DFT results

Q: What does LDA give for the (10-10) face of In3Ni2 (P-3m1, no. 164) (film 11.3 angstroms in thickness)?
A: The E_surf is 1.7 J m⁻².